Calculated properties

N2 adsorption complex on an isolated two-dimensional MoS2 single layer, molecular adsorbate, areal density 0.72 nm⁻²
functional: r2SCAN+rVV10
shortest non-bonded adsorbate N to surface S distance: 3.61 Å
largest change in nitrogen-nitrogen bond length on adsorption: 0.001 Å